Simulation summary

When ScAuAg [I4mm, #107] is calculated with HSE06 hybrid DFT, the second-order elastic constant C13 is 74.96 GPa, the second-order elastic constant C33 is 198.4 GPa, the second-order elastic constant C44 is 57.41 GPa and the Poisson's ratio (Voigt–Reuss–Hill average) is 0.304.
We ran PET-MAD-S 1.6+D3(BJ) (machine-learned potential) on C4H5BrN2O [P-1, #2] (at a pressure of 3 GPa) and found that its lowest zone-centre optic mode frequency (negative when imaginary) is 55.31 cm-1.
We ran r2SCAN+rVV10 on PbMgPF [P4/nmm, #129] and found that its conduction-band effective mass is 0.53 m_0.
We ran rVV10 on VCdBr4 [C2/m] (spins up-up-down) and found that its theoretical band gap is 0.65 eV.
When CsKPdSi2 [P-6m2, #187] is calculated with DFT (PBEsol) (remark: without LO-TO splitting), the highest-frequency Γ mode without LO–TO splitting is 658 cm-1.
We ran HSE06 hybrid DFT on Ag3SO3F3 [R3, #146] and found that its theoretical band gap is 1.66 eV.
We ran rev-vdW-DF2 on Nb2MoTe6 [C2/m, #12] (biaxial ε∥ = +1%, (100) plane) and found that its elastic strain energy is 1.100 meV per atom and its half-trace of the in-plane stress tensor (compression negative) is 0.768 GPa.
When Nb5W4Co [P4/mmm, #123] is calculated with r2SCAN+rVV10 (remark: not the ground state; doubtful), the electronic density of states near the Fermi level (within about 0.2 eV) is 0.710 states/eV per atom.
When Co3Pd5 [Pmm2] is calculated with DFT (PBEsol), the volume per atom is 13.2 Å^3/atom.
We ran PET-OMat-S (machine-learned potential) on PtNiAl2 [Pm-3m, #221] and found that its Voigt–Reuss–Hill shear modulus is 40.85 GPa, its Hill-averaged Young's modulus is 113.5 GPa, its highest phonon frequency at q = 0 for the cell used in the calculation is 350.0 cm-1, its energy relative to the ordered Fm-3m structure is 13.64 meV per atom and its Poisson's ratio (Voigt–Reuss–Hill average) is 0.389.
When AcCd2BiO6 [R3, #146] (biaxial ε∥ = -1.2%, (0001) plane) is calculated with HSE06 hybrid DFT, the cell parameter a is 5.766 Å, the unit-cell edge length c is 15.72 Å, the mass per unit volume is 8.329 g/cm³, the average nearest-neighbour interatomic distance is 2.160 Å, the shortest Ac nearest-neighbour distance is 2.405 Å and the first-shell Ac bond distance (max.) is 2.585 Å.
When GeBi2S2Te2 [Imm2, #44] (at a pressure of 6 GPa) is calculated with r2SCAN meta-GGA, the cell parameter a is 5.581 Å, the unit-cell parameter b is 5.933 Å, the unit-cell edge length c is 11.35 Å, the mass per unit volume is 7.158 g/cm³, the average nearest-neighbour interatomic distance is 2.641 Å and the shortest Te nearest-neighbour distance is 2.833 Å.